DFT results

compound	case	theory	remark	maximum of the total ionization cross section σ_ion(E) for electron collisions [Å²]	electron energy E_max at peak ionization cross section [eV]
gaseous CoBr2	name: cobalt dibromide	binary-encounter-Bethe (BEB) theory on Hartree-Fock orbitals with an ωB97M-V threshold	not checked against measurements; Hartree-Fock's electronic state may differ from DFT's	10.6	65